DFT results

According to r²SCAN, Y substituting for Ba in BaSr2SnN [P2/m] (1 in 6) (remark: doubtful: it includes the strain energy of another functional's geometry) has a substitution energy of -1.85 eV.
At the PET-MAD-S 1.6 (machine-learned potential) level, Al substituting for In in Ba5InSi2 [Fmmm] (1 in 4) shows a substitution energy of 0.93 eV.
At the HSE level, Bi_As (site 1 of 3) in Ga₅PAs₃Sb [R3m] (on 1 of 12 sublattice sites) (remark: doubtful: it includes the strain energy of another functional's geometry) shows a substitution energy of 1.22 eV.
At the optB88-vdW level, Zr_Hf in YHfGe [P4/nmm] (on 1 of 8 sublattice sites) (remark: doubtful: it includes the strain energy of another functional's geometry) shows a substitution energy of -0.12 eV.
At the GGA-PBEsol level, Cd_Al (site 1 of 3) in h-TiAl₂ (on 1 of 24 sublattice sites) shows a substitution energy of 0.83 eV.
At the BLYP level, Cu_Ti in baddeleyite-type TiO₂ [P2₁/c] (on 1 of 8 sublattice sites) (remark: doubtful: it includes the strain energy of another functional's geometry) shows a substitution energy of 9.76 eV.
At the SevenNet-l3i5 (machine-learned potential) level, Zr substituting for Gd in M-type GdTaO4 [C2/c] (1 in 4) shows a substitution energy of 2.10 eV.
At the PET-OMat-S+D3(BJ) (machine-learned potential) level, Hg_Mg in MgCdZn₂Se₄ [Pmm2] (on 1 of 4 sublattice sites) shows a substitution energy of 2.19 eV.
At the SCAN+rVV10 level, Bi substituting for Sb (4-fold site) in Y2Ni4GeSb3 [P-4m2] (1 in 12) (remark: doubtful: it includes the strain energy of another functional's geometry) shows a substitution energy of 1.08 eV.
At the optB86b-vdW level, Cd substituting for Al (site 2 of 2) in Sc2GaAl2N5 [R3m] (1 in 8) (remark: doubtful: it includes the strain energy of another functional's geometry) shows a substitution energy of 5.86 eV.
At the r²SCAN level, Hf_Ta in Ti₃TaIn₂ [P4/mmm] (on 1 of 4 sublattice sites) shows a substitution energy of 0.45 eV.
At the GGA-PBEsol level, Nb_V in A15 V₃Co (on 1 of 24 sublattice sites) shows a substitution energy of 0.52 eV.
At the HSE level, Ru_Co in Zr₃Co₂PtAl₃ [P6̄2m] (on 1 of 6 sublattice sites) shows a substitution energy of -1.02 eV.
At the r²SCAN+SOC level, Sr_La in La₂Ag₃CuAl₄ [C222] (on 1 of 6 sublattice sites) (remark: doubtful: it includes the strain energy of another functional's geometry) shows a substitution energy of 0.68 eV.
According to r²SCAN+rVV10, Cd_Pd (site 2 of 3) in vysotskite (PdS) (on 1 of 16 sublattice sites) has a substitution energy of 0.09 eV.
At the LDA level, W_Ti (13-fold site) in Ti₆FeIn₂ [P6̄2m] (on 1 of 18 sublattice sites) (remark: doubtful: it includes the strain energy of another functional's geometry) shows a substitution energy of 0.99 eV.
At the HSE level, Y substituting for Ta in theta-TaN [P-6m2] (1 in 18) shows a substitution energy of 2.33 eV.
According to HSE, Zn substituting for Cu in CaCuO2 [P4/mmm] (1 in 8) has a substitution energy of -1.22 eV.
According to LDA, Zr substituting for Sc (site 2 of 3) in Y2Sc3AlN6 [C2] (1 in 12) (remark: doubtful: it includes the strain energy of another functional's geometry) has a substitution energy of -0.33 eV.
According to rVV10, W substituting for Mo (next to 2 Mo, 5 Se and 1 Te) in Mo2Se3Te [Pm] (1 in 8) has a substitution energy of 0.37 eV.
At the GGA-PBEsol level, In_Pb (next to 6 Te) in Pb₃Sn₃SeTe₅ [P2/m] (on 1 of 6 sublattice sites) shows a substitution energy of 0.31 eV.
According to GGA-PBEsol, Cl_S (next to 1 Ag and 3 Ni) in Ni₆AgS₈ [R3̄] (on 1 of 16 sublattice sites) has a substitution energy of 0.11 eV.
According to r²SCAN+rVV10, Si_In in chalcopyrite InGaSb₂ (on 1 of 8 sublattice sites) (remark: doubtful) has a substitution energy of 1.50 eV.
At the LDA level, Zn_Pt in Nb₂Mn₃Pt [R3̄m] (on 1 of 4 sublattice sites) (remark: doubtful: it includes the strain energy of another functional's geometry) shows a substitution energy of 0.91 eV.